Simulation summary

We ran LAK on r²SCAN geometries on an In atom (with a share of the trapped electrons; neighbours O at 2.11, 2.13, 2.13 and 2.23 Å; nearest metal In at 3.07 Å; 2.0 Å from the defect) at an O vacancy (charge 0; the missing O was bonded to 3 In; nearest metals In at 1.6 Å, In at 2.0 Å, In at 2.1 Å, Zn at 3.6 Å and Zn at 3.6 Å) in amorphous indium zinc oxide with an atomic In:Zn ratio of 2:1 (remark: such values missed their lab check, which had only other elements; a learned potential made the glass) and found that its C_Q(¹¹⁵In) is -109 MHz and its asymmetry parameter of the nuclear quadrupole interaction is 0.54.
When an In atom (neighbours O at 2.07, 2.10, 2.11, 2.11 and 2.26 Å; nearest metal Ga at 2.91 Å; 2.33 Å from the defect) at an O vacancy (charge +2; the missing O was bonded to 4 In; nearest metals In at 2.3 Å, In at 2.5 Å, In at 2.6 Å, In at 2.9 Å and In at 3.2 Å) in amorphous 3:2:1 indium-gallium-zinc oxide is calculated with LAK on r²SCAN geometries (remark: such values missed their lab check, which had only other elements; a learned potential made the glass), the C_Q(¹¹⁵In) is 206 MHz and the asymmetry parameter of the nuclear quadrupole interaction is 0.78.
When an In atom (bonded to 6 O; 3.94 Å from the defect) at interstitial H (charge -1; as H on metal; nearest metals Zn at 1.7 Å, Zn at 1.8 Å, Zn at 1.9 Å, Ga at 3.5 Å and In at 3.5 Å) in amorphous 2:1:3 indium-gallium-zinc oxide is calculated with LAK on r²SCAN geometries (remark: such values missed their lab check, which had only other elements; a learned potential made the glass; usually not the lowest form at this charge; includes a lasting rearrangement of the glass), the C_Q(¹¹⁵In) is 171 MHz.
When an In atom (bonded to 5 O; 3.37 Å from the defect) at an O vacancy (charge 0; the missing O was bonded to 1 In and 2 Zn; nearest metals Zn at 1.8 Å, In at 1.8 Å, Zn at 1.8 Å, In at 3.4 Å and In at 3.4 Å) in amorphous In-Ga-Zn oxide (In:Ga:Zn = 1:3:2) is calculated with LAK on r²SCAN geometries (remark: such values missed their lab check, which had only other elements; a learned potential made the glass), the C_Q(¹¹⁵In) is -219 MHz.
We ran r2SCAN meta-GGA on an In atom (bonded to 5 O and 1 H; to 6 O without the defect; 2.14 Å from the defect) at an O vacancy holding one H (charge -1; as H on metal; the missing O was bonded to 3 In and 1 Ga; nearest metals Ga at 1.5 Å, In at 2.4 Å, In at 2.4 Å, In at 2.5 Å and Ga at 3.6 Å) in amorphous indium gallium oxide with an atomic In:Ga ratio of 1:1 (remark: such values missed their lab check, which had only other elements; a learned potential made the glass; it may ionize in a larger cell; metals trap two of the electrons, and in HSE06 such forms are almost never as stable as charge +1) and found that its C_Q(¹¹⁵In) is -461 MHz and its asymmetry parameter of the nuclear quadrupole interaction is 0.20.
When an In atom (bonded to 5 O; to 6 O without the defect; 3.01 Å from the defect) at interstitial H (charge +1; as a hydroxyl; nearest metals In at 2.3 Å, Ga at 2.4 Å, Ga at 2.7 Å, In at 3.0 Å and In at 3.2 Å) in amorphous indium gallium oxide with an atomic In:Ga ratio of 2:1 is calculated with r2SCAN meta-GGA (remark: such values missed their lab check, which had only other elements; a learned potential made the glass), the C_Q(¹¹⁵In) is -200 MHz and the asymmetry parameter of the nuclear quadrupole interaction is 0.61.
When an In atom (bonded to 5 O at 2.11 to 2.24 Å) in amorphous indium gallium oxide with an atomic In:Ga ratio of 1:2 (defect-free quenched configuration #7) is calculated with LAK on r²SCAN geometries (remark: such values missed their lab check, which had only other elements; a learned potential made the glass), the C_Q(¹¹⁵In) is -207 MHz.
We ran r2SCAN meta-GGA on an In atom (bonded to 5 O; 3.30 Å from the defect) at an O vacancy holding one H (charge -1; as H on metal; the missing O was bonded to 1 In, 1 Ga and 1 Zn; nearest metals Ga at 1.5 Å, In at 1.8 Å, Zn at 2.1 Å, In at 3.6 Å and In at 3.6 Å) in amorphous In-Ga-Zn oxide (In:Ga:Zn = 2:1:1) (remark: such values missed their lab check, which had only other elements; a learned potential made the glass; it may ionize in a larger cell; metals trap two of the electrons, and in HSE06 such forms are almost never as stable as charge +1) and found that its C_Q(¹¹⁵In) is 243 MHz and its asymmetry parameter of the nuclear quadrupole interaction is 0.23.